Computed values

Compound  Space group  Case  Functional  Remark  Result
In<sub>4</sub>Pd<sub>3</sub>Ir  P4/mmm, no. 123  -  MS-PBEl  -  density of states within about 0.4 eV of the Fermi level 0.330 states/eV per atom
(100) Al<sub>3</sub>Ag<sub>7</sub> surface  P-1, no. 2  7.8-Å-thick slab  GGA-PBEsol  doubtful  density of states within about 0.2 eV of the Fermi level 0.283 states/eV per atom
FeYC  P4<sub>2</sub>/mmc, no. 131  substitutional zinc impurity at the iron site (ZnFe), 1/8 substitution  r²SCAN  -  lattice constant a 3.702 Å; lattice constant c 6.919 Å; mean distance from the doped site to its 2 nearest neighbours 1.887 Å; change in volume per atom 0.532 %
Co<sub>4</sub>MoNb  R-3m, no. 166  neutral molybdenum-site vacancy (VMo), 36 atoms per supercell, pure elements as reference  r²SCAN  doubtful  formation energy 2.8 eV